Calculated properties

compound, space group, system, method, remark, result, experiment
ordered CdS0.2Se0.8, I-4, "(100) surface, d_slab = 9.5 Å", vdW-DF2, -, electron affinity χ 4.96 eV, -
CuCd2P2O8, P-1, "(001) surface, d_slab = 19.5 Å", LDA, -, electron affinity χ 5.69 eV, -
GaCo2Hf, P4/mmm, -, HSEsol, "doubtful: the average over energy may be far from the value at the Fermi level itself, and can even change the other way", "near-Fermi-level density of states (DOS, window half-width ≈ 0.4 eV) 0.346 states/eV per atom", -
SnBaO3, R-3, "neutral O vacancy (V_O), cell size N_atoms = 40", DD-RSH-CAM, -, theoretical widest gap in the density of states around E_F 3.984 eV; theoretical E_LUMO − E_HOMO 3.984 eV, "undoped SnBaO3 (perovskite, Pm-3m): band gap 3.1 eV"
VNi, P4/nmm, "Au substituting for Ni, 1 in 16", HSE06, -, energy of substitution 0.69 eV, -
RuV2, P-3m1, "(10-10) surface, d_slab = 10.7 Å", r2SCAN+D3(BJ), -, "near-Fermi-level density of states (DOS, window half-width ≈ 0.2 eV) 0.922 states/eV per atom", -
orthorhombic ZnCu2SiS4, -, "Sn dopant on a Cu site (Sn_Cu), 1/8 substitution", r2SCAN, -, lattice constant a 7.268 angstrom; unit-cell edge length b 6.583 angstrom; cell length c 6.230 angstrom; mean dopant–neighbour distance over the 4 closest atoms 2.731 angstrom; volumetric strain based on volume per atom 3.993 %, -
NiCo2Ir3La18, P-1, -, PBEsol+DMFT, -, theoretical E_g 0.00 eV, -